First-principles data

## (100)-oriented scandium aluminate perovskite surface (No. 62), 10.4 Å thick film
DFT-r2SCAN results
ionization potential (IP): 6.74 eV